crystal	space group	case	method	remark	defect formation energy relative to the lowest-energy Al site at the Ti-rich limit where a native defect becomes spontaneous [eV]	defect formation energy relative to the lowest-energy Al site at the Si-rich limit where a native defect becomes spontaneous [eV]	defect formation energy relative to the lowest-energy Al site, with chemical potentials halfway between their extremes [eV]
TiSi2	Cmcm	Al on Si's site, the 4c Si site whose nearest neighbor is Si at 2.51 Å	PBEsol	not checked against measurements	0.00	0.00	0.00